Computed values

compound, space group, functional, largest atomic spin magnetic moment [μB]
Mn2Ni3Zn, P4/mmm, PBEsol, 3.354
Rb3FeSn2O7, C2/c, r2SCAN, 4.010
MgCu4O5, P63mc, PBEsol, 0.094
GdRe4Si2, P42/mnm, PBE+U, 6.890
Cs2ReCl6, Fm-3m, PBE0@PBE, 2.167
TiFeRuO5, P-1, r2SCAN, 3.750
La2Cr2Fe15, R-3m, PBE, 2.210
Lu3Ni8Al, P63/mmc, PBE, 0.000